Simulation summary

crystal; symmetry; functional; result
Sc4HfAu5; P4/mmm; DFT-r2SCAN; "resistivity × MFP, worst axis 12.1 ×10⁻¹⁶ Ω m²; transport spin polarization P_t -9 %"
Cu3S2F2; P21/c; DFT-r2SCAN; total magnetic moment per atom 0.00 μB per atom
CuAu-type BiNa; -; r²SCAN+rVV10; Fermi-level DOS including spin-orbit effects 0.29 per eV per atom
La3Mg4Pt4; Immm, #71; DFT-r2SCAN; "spectral extent of optical hyperbolicity 0.00 eV; mean imaginary part of the interband dielectric function from 800 to 2500 nm 44"